monoclinic K2HSBr (#11), S(i) (q = 0), 40-atom cell, from the pure elements | HSE06 | energy of formation: 0.75 eV
hexagonal In3AlO6 (#187), N(O) (next to 4 In), 1 in 18 | r²SCAN | calculated widest gap in the density of states around EF: 0.689 eV | calculated energy of the lowest unoccupied state relative to the highest occupied state: 0.689 eV
orthorhombic Sr5Pb3F (#69), Sb(Pb) (9-fold site), 1 in 12 | r²SCAN | length of lattice vector a: 12.32 Å | cell parameter along the b axis: 12.29 Å | c: 15.96 Å | average distance from the dopant site to its 9 nearest neighbors: 3.441 Å | lattice volume change on a per-atom basis: -0.485 %
In5AlAs6 (R3) | PBEsol | formation enthalpy: -0.23 eV/atom
InN (F-43m), Sb substituting for In, 1 in 16 | r²SCAN | length of lattice vector a: 5.014 Å | average distance from the dopant site to its 4 nearest neighbors: 2.093 Å | lattice volume change on a per-atom basis: 0.854 %
Ba2TiSnO6 (Amm2), neutral Ba interstitial, 30-atom cell | HSE06 | calculated energy of the lowest unoccupied state relative to the highest occupied state: 1.264 eV
rhombohedral Pb3SnO6(11-20) surface (#148), 11.9 Å film | LDA | valence band maximum below the vacuum level: 5.45 eV
tetragonal YPt3P (#107) | r²SCAN | length of lattice vector a: 3.983 Å | c: 10.93 Å | theoretical density: 13.51 g cm⁻³ | average nearest-neighbor distance: 2.425 Å | separation of the closest pair of atoms: 2.225 Å